First-principles data

HfO$_{2}$($\bar{1}$11) (monoclinic, clean surface), surface Hf atom (bonded to 6 O, and to Br of the adsorbate; 1.1 Å below the adsorbate-free surface's top heavy atom) beside intact adsorbed HBr, surface concentration Γ = 0.76 nm⁻² / PBEsol ΔSCF on r2SCAN+rVV10 geometries (remark: its lab check passed, but had no case like this; at best metastable, as a reacted form is lower; less sure for a transition metal in a compound) / ΔBE(Hf 4f7/2) vs. the substrate peak 0.26 eV